DFT results

Crystal	Space group	Theory	Result
VCoNiSi3	R3m	DFT-HSE06	computed min. direct gap 1.374 eV; median optical excitation energy 3.059 eV
NiCu$_{5}$	R32	OFR2	electronic density of states near the Fermi level (within about 0.2 eV) 0.429 states/eV per atom